PBEsol + Landauer transport predicts that Si at the Σ11 (113)[1-10] symmetric tilt grain boundary in bcc W (substituting for W, 1.0 solute atoms per nm²) (remark: the same calculation in r2SCAN missed its lab check on pure metals' clean boundaries; may not be converged) has a specific resistance added to the clean boundary's of 0.030 fΩ m², a specific resistance of 1.27 fΩ m², a mean electron reflection probability of 54.4 % and a Landauer conductance per area of 0.4297 ×10¹⁵ S/m².
r2SCAN + Landauer transport predicts that the Co-decorated Σ9 (221)[1-10] symmetric tilt grain boundary in fcc Ir (substitutional at Ir site, 2.25 solute atoms/nm²) (remark: this method missed its lab check on pure metals' clean boundaries; the functionals differ widely on the added resistance; what a magnetic solute adds depends strongly on the functional; may not be converged) has a specific resistance added to the clean boundary's of 0.124 fΩ m², a specific resistance of 0.758 fΩ m², a mean electron reflection probability of 59.7 % and a Landauer conductance per area of 0.7883 ×10¹⁵ S/m².
r2SCAN + Landauer transport predicts that F at the Σ17 (410)[001] symmetric tilt grain boundary in fcc Cu (substituting for Cu, 1.26 solute atoms per nm²) (remark: this method missed its lab check on pure metals' clean boundaries; may not be converged) has a specific resistance added to the clean boundary's of 0.115 fΩ m², a specific resistance of 0.245 fΩ m², a mean electron reflection probability of 21.7 % and a Landauer conductance per area of 0.8883 ×10¹⁵ S/m².